Computed values

1. a-InGaZnO₄ obtained at a quenching rate of 3 K ps⁻¹, O atom (bonded to 1 In, 1 Ga and 1 Zn; 2.86 Å from the defect) at an O vacancy (charge 0; the missing O was bonded to 3 In; nearest metals In at 1.9 Å, In at 2.0 Å, In at 2.1 Å, Zn at 2.9 Å and Ga at 3.4 Å): LAK on r²SCAN geometries (remark: such values missed their lab check; a learned potential made the glass) ¹⁷O quadrupole coupling C_Q (eQV_zz/h) 4.40 MHz